With DFT-r2SCAN, we obtain for the Zr2Sc3N4 (101) surface in C2/m a surface energy of 1.59 J/m2. Calculations on the CuDyEuS3 (001) surface in Pnma with r2SCAN+rVV10 yield a surface energy of 0.96 J/m2. With r2SCAN+rVV10, we obtain for the Mn7Zr6 (112) surface in C2/m a surface energy of 2.14 J/m2. Calculations on the InMg2LiTe4 (110) surface in I-42m with r2SCAN+rVV10 yield a surface energy of 0.45 J/m2.